Calculated properties

Formula & Symmetry & System & Theory & Remark & Result \\
\hline
BiIn$_9$Sn$_2$ & P4/mmm & neutral tin on the indium site (Sn$_{In}$) (site 2 of 4), 24-atom cell & LDA & - & average DOS within approximately ±0.4 eV of the Fermi level 0.493 states/eV per atom \\
BaPd2Ge & P63/mmc & - & mBEEF & - & average DOS within approximately ±0.4 eV of the Fermi level 0.523 states/eV per atom \\
CGe$_4$Si$_5$ & P1 & - & PBEsol & - & average DOS within approximately ±0.4 eV of the Fermi level 0.069 states/eV per atom \\
PTeU & I4/mmm & neutral tellurium on the phosphorus site (Te$_{P}$), 30-atom cell & rVV10 & - & average DOS within approximately ±0.4 eV of the Fermi level 1.730 states/eV per atom; spin polarization near the Fermi level 69.21 %; cell spin magnetic moment 17.27 μB; largest single-site spin moment (m$_{max}$) 1.641 μB \\
MnZnZr$_2$ & P4/mmm & neutral manganese on the zinc site (Mn$_{Zn}$), 32-atom cell & HSE06 & - & average DOS within approximately ±0.4 eV of the Fermi level 0.576 states/eV per atom \\
AgCu8 & I4/mmm & - & PBEsol & - & average DOS within approximately ±0.4 eV of the Fermi level 0.290 states/eV per atom \\
SrMo6PS7 & P1 & middle pair & HSE06 & doubtful: the cells may differ in a second way, such as a distortion that only some of them made, so their differences needn't come from the stated change & average DOS within approximately ±0.4 eV of the Fermi level 0.297 states/eV per atom \\
NbO-type tungsten mononitride & - & neutral tungsten vacancy defect (Vac$_{W}$), 48-atom cell & PBEsol & - & average DOS within approximately ±0.4 eV of the Fermi level 0.268 states/eV per atom \\
CaCu3S3 & R-3 & neutral S vacancy, 28-atom cell & r²SCAN+rVV10 & - & average DOS within approximately ±0.4 eV of the Fermi level 0.460 states/eV per atom \\
CsCl-type InRh & Pm-3m & - & HSE06 & - & average DOS within approximately ±0.4 eV of the Fermi level 0.369 states/eV per atom \\
Cu$_{15}$In$_4$ & P4/mmm & palladium substituting for copper (Pd$_{Cu}$) (site 4 of 6), 6.67% Pd & HSE06 & - & average DOS within approximately ±0.4 eV of the Fermi level 0.244 states/eV per atom \\
As$_4$CaNi$_6$ & P-6m2 & zinc substituting for nickel (Zn$_{Ni}$) (11-fold site), 1 in 18 & PBEsol & - & average DOS within approximately ±0.4 eV of the Fermi level 0.572 states/eV per atom \\
Co$_6$PtRh & P4/mmm & - & r2SCAN & - & average DOS within approximately ±0.4 eV of the Fermi level 0.766 states/eV per atom; spin polarization near the Fermi level -66.61 %; largest single-site spin moment (m$_{max}$) 2.111 μB \\
Au$_6$CuV & Pmmm & silver substituting for copper (Ag$_{Cu}$), 1 in 4 & PBEsol & - & average DOS within approximately ±0.4 eV of the Fermi level 0.708 states/eV per atom; cell spin magnetic moment 0.000 μB; largest single-site spin moment (m$_{max}$) 2.486 μB \\
AsCu$_3$Se$_4$ & I-42m & tungsten substituting for copper (W$_{Cu}$) (site 2 of 2), 1 in 12 & vdW-DF3-opt2 & - & average DOS within approximately ±0.4 eV of the Fermi level 0.404 states/eV per atom \\
Sc3RuCoGa4 & P-6 & - & optPBE-vdW & - & average DOS within approximately ±0.4 eV of the Fermi level 0.589 states/eV per atom \\
Li2SrAg2P2 & R-3m & Si substituting for P, 1 in 8 & PBEsol & - & average DOS within approximately ±0.4 eV of the Fermi level 0.154 states/eV per atom \\
MnMo$_2$Ti & F-43m & vanadium substituting for manganese, 1 in 8 & HSE06 & - & average DOS within approximately ±0.4 eV of the Fermi level 0.597 states/eV per atom \\
Ir$_6$NbW & P-6m2 & neutral interstitial hydrogen atom (H$_{i}$), 24-atom cell & HSE06 & - & average DOS within approximately ±0.4 eV of the Fermi level 0.364 states/eV per atom \\
D03 Fe$_3$Ga & - & mercury substituting for gallium (Hg$_{Ga}$), 25% Hg & r2SCAN & doubtful: the average over energy may be far from the value at the Fermi level itself, and can even change the other way & average DOS within approximately ±0.4 eV of the Fermi level 0.721 states/eV per atom; spin polarization near the Fermi level -58.73 % \\
GaGeMn & P4/nmm & silicon substituting for gallium (Si$_{Ga}$), 1 in 8 & HSE06 & - & average DOS within approximately ±0.4 eV of the Fermi level 0.292 states/eV per atom; spin polarization near the Fermi level -7.85 %; cell spin magnetic moment 30.56 μB; largest single-site spin moment (m$_{max}$) 4.033 μB \\
WCo2Ni & P4/mmm & neutral Co-on-W antisite, 32-atom cell & r2SCAN & doubtful & average DOS within approximately ±0.4 eV of the Fermi level 0.652 states/eV per atom; spin polarization near the Fermi level -6.26 %; cell spin magnetic moment 4.534 μB; largest single-site spin moment (m$_{max}$) 2.142 μB \\
NTaW & P3m1 & - & PBEsol & - & average DOS within approximately ±0.4 eV of the Fermi level 0.603 states/eV per atom \\
δ-Al$_3$Pd$_2$ & P-3m1 & lead substituting for palladium (Pb$_{Pd}$), 8.33% Pb & MS-B86bl & - & average DOS within approximately ±0.4 eV of the Fermi level 0.209 states/eV per atom \\
Co$_5$Cu$_2$Ni & Pmm2 & neutral cobalt vacancy defect (Vac$_{Co}$) (next to 8 Co and 4 Cu), 32-atom cell & HISS & doubtful: the cells may be in different spin or electronic states, so their differences needn't come from the stated change & average DOS within approximately ±0.4 eV of the Fermi level 0.255 states/eV per atom; spin polarization near the Fermi level -14.49 %; cell spin magnetic moment 40.22 μB; largest single-site spin moment (m$_{max}$) 2.244 μB \\
Ir$_2$PdY$_3$ & Cmmm & cobalt substituting for iridium (Co$_{Ir}$), 25% Co & MS1 & - & average DOS within approximately ±0.4 eV of the Fermi level 0.487 states/eV per atom; spin polarization near the Fermi level -0.57 %; cell spin magnetic moment 1.443 μB; largest single-site spin moment (m$_{max}$) 1.659 μB \\
MgRhRuZr & P4mm & neutral ruthenium on the magnesium site (Ru$_{Mg}$), 32-atom cell & PBEsol & - & average DOS within approximately ±0.4 eV of the Fermi level 0.519 states/eV per atom \\
CrAl7 & Fm-3m & neutral N interstitial, 32-atom cell & MS1 & - & average DOS within approximately ±0.4 eV of the Fermi level 0.376 states/eV per atom; spin polarization near the Fermi level -1.36 %; largest single-site spin moment (m$_{max}$) 3.206 μB \\
Co$_2$Cu$_3$Ni & P3m1 & iron substituting for copper (Fe$_{Cu}$) (site 1 of 6), 16.7% Fe & HSE06 & - & average DOS within approximately ±0.4 eV of the Fermi level 0.397 states/eV per atom; spin polarization near the Fermi level -44.49 %; cell spin magnetic moment 12.32 μB; largest single-site spin moment (m$_{max}$) 3.152 μB \\
Ni$_3$Pt$_4$Si$_8$Ti & Pm & neutral titanium on the nickel site (Ti$_{Ni}$) (site 2 of 3), 32-atom cell & AM05 & - & average DOS within approximately ±0.4 eV of the Fermi level 0.443 states/eV per atom \\
NbMoNi2Al4 & P-4m2 & neutral Al-on-Ni antisite, 32-atom cell & HSE06 & - & average DOS within approximately ±0.4 eV of the Fermi level 0.556 states/eV per atom \\
cubic tantalum carbide & - & platinum substituting for tantalum (Pt$_{Ta}$), 1 in 16 & HSE06 & - & average DOS within approximately ±0.4 eV of the Fermi level 0.275 states/eV per atom \\